Simulation summary

Q: What does LAK ΔSCF on r2SCAN geometries give for a Ga atom (neighbours O at 1.82, 1.84 and 1.90 Å; H at 1.57 Å; nearest metal In at 3.04 Å; 1.57 Å from the defect) at an O vacancy holding one H (charge +1; as H on metal; the missing O was bonded to 2 In and 2 Ga; nearest metals In at 1.9 Å, Ga at 2.0 Å, In at 2.1 Å, Ga at 2.9 Å and Ga at 3.6 Å) in amorphous InGaO_x (In/Ga = 2/1) (remark: not checked against measurements; a learned potential made the glass; includes a lasting rearrangement of the glass; without the cell's charged background, about 0.2 eV higher per unit of positive charge)?
A: The core-level Ga 2p binding-energy shift (relative to its element's mean in the defect-free film) is -0.10 eV.